Calculated properties

According to PBEsol + Landauer transport, the FCC Cu(111)–HCP Ru(0001) contact (stacking from bottom to top, 16:13 coincidence cell, strain ≤ 1.9%, close-packed rows rotated by 14° from one crystal to the next) (remark: the same calculation in r2SCAN missed its lab check; an idealized interface) has a RA product of 1.10 fΩ m², a mean electron reflectance for upward incidence from the lower Cu of 51.7 %, an average probability that an electron coming from the upper Ru is reflected of 67.4 % and a conductance per area from the Landauer formula of 0.5394 ×10¹⁵ S/m². At the LAK + Landauer transport level, the Σ11 (441)/(-2-25)[1-10] asymmetric tilt grain boundary in rock-salt TiN (remark: the same calculation in r2SCAN missed its lab check on pure metals' clean boundaries) shows a RA product of 1.89 fΩ m², a mean probability of electron backscattering into the (441) grain for incidence from that grain of 70.9 %, a mean probability of electron backscattering into the (-2-25) grain for incidence from that grain of 70.4 % and a conductance per area from the Landauer formula of 0.3735 ×10¹⁵ S/m². At the r2SCAN + Landauer transport level, the junction of two (111)-oriented face-centered cubic rhodium crystals separated by 2 atomic planes of (110)-oriented body-centered cubic tungsten (films in order from the bottom, supercell of 6/5/6 surface cells, strained ≤ 2.6% to match, close-packed rows of each film at 19° then 19° to those of the film below, no misorientation between the two leads) (remark: this method missed its lab check on sharp joins of pure metals; an idealized interface; it has moments that may be an artifact) shows a RA product of 1.35 fΩ m², an average probability of electron reflection of 75.1 % and a conductance per area from the Landauer formula of 0.5570 ×10¹⁵ S/m². According to PBEsol with spin–orbit coupling + Landauer transport, the 88° (9 2 -1)/(-4 3 -19) asymmetric grain boundary in C11b WSi2 (remark: the same calculation in r2SCAN missed its lab check on pure metals' clean boundaries; a form of nearly equal energy has another resistance; sensitive to the cell, as the crystal has few channels) has a RA product of 19.9 fΩ m², a mean probability of electron backscattering into the (9 2 -1) grain for incidence from that grain of 71.8 %, a mean probability of electron backscattering into the (-4 3 -19) grain for incidence from that grain of 77.3 % and a conductance per area from the Landauer formula of 0.03747 ×10¹⁵ S/m². At the LAK + Landauer transport level, the Σ7 (0001) twist grain boundary in hcp Ru (remark: the same calculation in r2SCAN missed its lab check) shows a RA product of 0.633 fΩ m², an average probability of electron reflection of 51.8 % and a conductance per area from the Landauer formula of 0.8171 ×10¹⁵ S/m². At the r2SCAN + Landauer transport level, Si substituting for Mo at the asymmetric 60° grain boundary (-9 3 4)/(-5 -1 20) in C11b MoSi2 (lowest-energy of the configurations sampled, 6.63 antisite atoms nm⁻²) (remark: this method missed its lab check on pure metals' clean boundaries; a lower structure may exist; sensitive to the cell, as the crystal has few channels) shows a RA product of 30.3 fΩ m², a mean probability of electron backscattering into the (-9 3 4) grain for incidence from that grain of 77.7 %, a mean probability of electron backscattering into the (-5 -1 20) grain for incidence from that grain of 81.1 % and a conductance per area from the Landauer formula of 0.02617 ×10¹⁵ S/m². At the PBEsol + Landauer transport level, the C54 TiSi2(001) / 3 atomic planes of N-terminated rock-salt TiN(111) / bcc Mo(110) junction (stacked bottom to top, 7:18:20 surface unit cells, max. strain 3.1%, successive twists of 15° and 0° between close-packed directions, a < b < c setting) (remark: the same calculation in r2SCAN missed its lab check on sharp joins of pure metals; an idealized interface; may not be converged) shows a RA product of 3.45 fΩ m², an average electron backscattering probability at the interface for incidence from the lower TiSi2 of 60.1 %, an average probability that an electron coming from the upper Mo is reflected of 82.9 % and a conductance per area from the Landauer formula of 0.2075 ×10¹⁵ S/m². At the r2SCAN + Landauer transport level, the Σ3 (112)[1-10] symmetric tilt grain boundary in CsCl-type IrAl (remark: this method missed its lab check on pure metals' clean boundaries; may not be converged) shows a RA product of 2.77 fΩ m², an average probability of electron reflection of 46.4 % and a conductance per area from the Landauer formula of 0.1672 ×10¹⁵ S/m². At the PBEsol + Landauer transport level, the Cu(111)/MoSi2(110) heterointerface (fcc Cu, C11b MoSi2) (bottom-up layer order, 3:1 surface-cell ratio, up to 1.7% applied strain, close-packed rows parallel) (remark: the same calculation in r2SCAN missed its lab check on sharp joins of pure metals; an idealized interface; sensitive to the cell, as the crystal has few channels) shows a RA product of 13.5 fΩ m², a mean electron reflectance for upward incidence from the lower Cu of 95.0 %, a R̄ for electrons incident from the upper MoSi2 of 54.9 % and a conductance per area from the Landauer formula of 0.05533 ×10¹⁵ S/m². At the PBEsol + Landauer transport level, the Σ67 (337)[1-10] symmetric tilt grain boundary in fcc Al (remark: the same calculation in r2SCAN missed its lab check; a lower structure may exist) shows a RA product of 0.293 fΩ m², an average probability of electron reflection of 30.6 % and a conductance per area from the Landauer formula of 1.044 ×10¹⁵ S/m². At the PBEsol + Landauer transport level, Al substituting for Sc at the asymmetric 35.4° grain boundary (1 -4 1)/(-11 -4 5) (Σ27) in L12 Al3Sc (lowest-energy of the configurations sampled, 3.76 antisite atoms nm⁻²) (remark: the same calculation in r2SCAN missed its lab check on pure metals' clean boundaries) shows a RA product of 1.72 fΩ m², a mean probability of electron backscattering into the (1 -4 1) grain for incidence from that grain of 50.1 %, a mean probability of electron backscattering into the (-11 -4 5) grain for incidence from that grain of 49.1 % and a conductance per area from the Landauer formula of 0.2889 ×10¹⁵ S/m². According to r2SCAN + Landauer transport, the Σ9 (7 7 10)/(-1 -1 14)[1-10] asymmetric tilt grain boundary in bcc Mo (remark: this method missed its lab check; may not be converged) has a RA product of 1.18 fΩ m², a mean probability of electron backscattering into the (7 7 10) grain for incidence from that grain of 58.4 %, a mean probability of electron backscattering into the (-1 -1 14) grain for incidence from that grain of 59.4 % and a conductance per area from the Landauer formula of 0.5011 ×10¹⁵ S/m². At the LAK + Landauer transport level, the Li-rich antiphase boundary on (1 0 1) with displacement vector 1/2[1 -1 0] in L12 Al3Li (remark: the same calculation in r2SCAN missed its lab check on pure metals' clean boundaries) shows a RA product of 0.447 fΩ m², an average probability of electron reflection of 28.9 % and a conductance per area from the Landauer formula of 0.6452 ×10¹⁵ S/m². According to PBEsol + Landauer transport, the Σ59 (7-13)[11-2] symmetric tilt grain boundary in rock-salt HfN (remark: the same calculation in r2SCAN missed its lab check on pure metals' clean boundaries) has a RA product of 1.63 fΩ m², an average probability of electron reflection of 64.7 % and a conductance per area from the Landauer formula of 0.3967 ×10¹⁵ S/m². At the PBEsol + Landauer transport level, the asymmetric 64° grain boundary (-1 -3 5)/(-2 0 1) in MnP-type NiSi (remark: the same calculation in r2SCAN missed its lab check on pure metals' clean boundaries) shows a RA product of 2.23 fΩ m², a mean probability of electron backscattering into the (-1 -3 5) grain for incidence from that grain of 54.6 %, a mean probability of electron backscattering into the (-2 0 1) grain for incidence from that grain of 60.2 % and a conductance per area from the Landauer formula of 0.2571 ×10¹⁵ S/m². According to PBEsol with spin–orbit coupling + Landauer transport, the Σ11 (110)/(-7 -7 12)[1-10] asymmetric tilt grain boundary in bcc W (remark: the same calculation in r2SCAN missed its lab check) has a RA product of 2.02 fΩ m², a mean probability of electron backscattering into the (110) grain for incidence from that grain of 59.8 %, a mean probability of electron backscattering into the (-7 -7 12) grain for incidence from that grain of 61.7 % and a conductance per area from the Landauer formula of 0.3009 ×10¹⁵ S/m². According to PBEsol + Landauer transport, the Σ59 (7-13)[11-2] symmetric tilt grain boundary in fcc Cu (remark: the same calculation in r2SCAN missed its lab check) has a RA product of 0.149 fΩ m², an average probability of electron reflection of 14.6 % and a conductance per area from the Landauer formula of 0.9824 ×10¹⁵ S/m². At the PBEsol + Landauer transport level, the stack of Ti-terminated rock-salt TiN(111) (bottom) and fcc Rh(111) (top) (stacking from bottom to top, 7:9 coincidence cell, strain ≤ 0.9%, close-packed rows rotated by 19° from one crystal to the next) (remark: the same calculation in r2SCAN missed its lab check on sharp joins of pure metals; an idealized interface) shows a RA product of 0.788 fΩ m², an average electron backscattering probability at the interface for incidence from the lower TiN of 45.9 %, an average probability that an electron coming from the upper Rh is reflected of 67.2 % and a conductance per area from the Landauer formula of 0.7177 ×10¹⁵ S/m². At the PBEsol + Landauer transport level, the Σ21 (541)[-111] symmetric tilt grain boundary in fcc Au (remark: the same calculation in r2SCAN missed its lab check; may depend on the cell's size) shows a RA product of 0.134 fΩ m², an average probability of electron reflection of 10.7 % and a conductance per area from the Landauer formula of 0.7968 ×10¹⁵ S/m². At the PBEsol + Landauer transport level, the asymmetric 33.6° grain boundary (-2 -13 5)/(-3 -3 2) (Σ33) in fcc Rh (remark: the same calculation in r2SCAN missed its lab check) shows a RA product of 0.479 fΩ m², a mean probability of electron backscattering into the (-2 -13 5) grain for incidence from that grain of 53.6 %, a mean probability of electron backscattering into the (-3 -3 2) grain for incidence from that grain of 50.6 % and a conductance per area from the Landauer formula of 1.089 ×10¹⁵ S/m². At the PBEsol + Landauer transport level, the asymmetric 19.1° tilt grain boundary about [111], (-1 5 -4)/(-1 2 -1) in fcc Ir (remark: the same calculation in r2SCAN missed its lab check) shows a RA product of 0.594 fΩ m², a mean probability of electron backscattering into the (-1 5 -4) grain for incidence from that grain of 54.6 %, a mean probability of electron backscattering into the (-1 2 -1) grain for incidence from that grain of 54.3 % and a conductance per area from the Landauer formula of 0.9164 ×10¹⁵ S/m². According to PBEsol + Landauer transport, the hcp Os(0001) / fcc Cu(111) junction (listed from the bottom up, matched at 13:16 surface cells, strained by up to 1.2%, each crystal's close-packed rows turned from the last one's by 14°) (remark: the same calculation in r2SCAN missed its lab check; an idealized interface) has a RA product of 1.38 fΩ m², a mean electron reflectance for upward incidence from the lower Os of 67.9 %, an average probability that an electron coming from the upper Cu is reflected of 58.9 % and a conductance per area from the Landauer formula of 0.4579 ×10¹⁵ S/m². According to r2SCAN + Landauer transport, the fcc Rh(111) / 1 atomic plane of hcp Ti(0001) / fcc Rh(111) junction (listed from the bottom up, matched at 16:13:16 surface cells, strained by up to 1%, each crystal's close-packed rows turned from the last one's by 14° then 14°, the two leads twinned) (remark: this method missed its lab check on sharp joins of pure metals; an idealized interface) has a RA product of 0.855 fΩ m², an average probability of electron reflection of 65.5 % and a conductance per area from the Landauer formula of 0.7665 ×10¹⁵ S/m². At the PBEsol + Landauer transport level, the Σ3 (112)[1-10] symmetric tilt grain boundary (coherent twin) in bcc V (remark: the same calculation in r2SCAN missed its lab check; its magnetic state is unsure) shows a RA product of 0.284 fΩ m², an average probability of electron reflection of 38.1 % and a conductance per area from the Landauer formula of 1.342 ×10¹⁵ S/m². According to r2SCAN + Landauer transport, Ti substituting for Si at the asymmetric 82° grain boundary (-1 3 -2)/(-1 0 1) in C54 TiSi2 (lowest arrangement found, 2.48 antisite atoms per nm², with a the shortest axis and c the longest) (remark: this method missed its lab check on pure metals' clean boundaries) has a RA product of 1.93 fΩ m², a mean probability of electron backscattering into the (-1 3 -2) grain for incidence from that grain of 54.6 %, a mean probability of electron backscattering into the (-1 0 1) grain for incidence from that grain of 55.7 % and a conductance per area from the Landauer formula of 0.2858 ×10¹⁵ S/m². At the r2SCAN + Landauer transport level, the hcp Ru(0001) / fcc Rh(111) junction (the lowest in energy of 3 small samples, listed from the bottom up, strained by up to 0.3%, close-packed rows parallel, with about 50% of the atoms exchanged at random between the two interfacial planes) (remark: this method missed its lab check on sharp joins of pure metals; the mixing is imposed, and needn't be stable; it has moments that may be an artifact) shows a RA product of 0.306 fΩ m², a mean electron reflectance for upward incidence from the lower Ru of 28.8 %, an average probability that an electron coming from the upper Rh is reflected of 45.2 % and a conductance per area from the Landauer formula of 1.208 ×10¹⁵ S/m². According to LAK + Landauer transport, the asymmetric 50.1° grain boundary (2 -3 0)/(-2 8 -7) (Σ39) in CsCl-type RuAl (remark: the same calculation in r2SCAN missed its lab check on pure metals' clean boundaries) has a RA product of 1.52 fΩ m², a mean probability of electron backscattering into the (2 -3 0) grain for incidence from that grain of 67.1 %, a mean probability of electron backscattering into the (-2 8 -7) grain for incidence from that grain of 67.4 % and a conductance per area from the Landauer formula of 0.4436 ×10¹⁵ S/m². At the r2SCAN + Landauer transport level, the hcp Ru(0001) / C40 TaSi2(0001) junction (bottom-up layer order, 3:1 surface-cell ratio, up to 1% applied strain, close-packed rows parallel) (remark: this method missed its lab check on sharp joins of pure metals; an idealized interface) shows a RA product of 3.27 fΩ m², a mean electron reflectance for upward incidence from the lower Ru of 88.1 %, a R̄ for electrons incident from the upper TaSi2 of 41.7 % and a conductance per area from the Landauer formula of 0.1985 ×10¹⁵ S/m². At the r2SCAN + Landauer transport level, the bcc Mo(110)–bcc Ta(110)–bcc Mo(110) double-interface system with 7 Ta planes (bottom layer first, strain at most 3.1%, close-packed rows parallel) (remark: this method missed its lab check on sharp joins of pure metals; an idealized interface) shows a RA product of 0.791 fΩ m², an average probability of electron reflection of 47.1 % and a conductance per area from the Landauer formula of 0.5957 ×10¹⁵ S/m². At the LAK + Landauer transport level, the a fault with a vector of about [0.25 -0.5 0.25], which began as the Al-rich antiphase boundary on (1 0 1) with displacement vector 1/2[1 -1 0] in L12 Al3Lu (remark: the same calculation in r2SCAN missed its lab check on pure metals' clean boundaries; it slid to another displacement vector as it relaxed) shows a RA product of 0.760 fΩ m², an average probability of electron reflection of 30.1 % and a conductance per area from the Landauer formula of 0.3961 ×10¹⁵ S/m². At the r2SCAN + Landauer transport level, the fcc Rh(111) / C2/m CuAl(010) junction (listed from the bottom up, matched at 11:1 surface cells, strained by up to 2.4%, each crystal's close-packed rows turned from the last one's by 5°) (remark: this method missed its lab check on sharp joins of pure metals; an idealized interface; it has moments that may be an artifact; a lower structure may exist) shows a RA product of 1.18 fΩ m², a mean electron reflectance for upward incidence from the lower Rh of 79.7 %, a R̄ for electrons incident from the upper CuAl of 27.4 % and a conductance per area from the Landauer formula of 0.4546 ×10¹⁵ S/m². At the PBEsol + Landauer transport level, the Σ59 (553)[1-10] symmetric tilt grain boundary in rock-salt TiC (remark: the same calculation in r2SCAN missed its lab check on pure metals' clean boundaries) shows a RA product of 13.3 fΩ m², an average probability of electron reflection of 81.3 % and a conductance per area from the Landauer formula of 0.06099 ×10¹⁵ S/m².